Simulation summary

Cs2Au2ZnHgTe4 (C222) by WC (remark: doubtful: it includes the strain energy of another functional's geometry) -> alloy formation enthalpy from the Cmme parent compounds CsAuHgTe2 and CsAuZnTe2 1.829 meV atom⁻¹